1. In (P63/mmc), (0001) surface, 13.6 Å film: rSCAN (remark: doubtful: it includes the strain energy of another functional's geometry) surface energy γ 0.36 J/m^2; vs experiment: In (I4/mmm): mean surface energy 0.63 J/m² (generally measured just below melting point)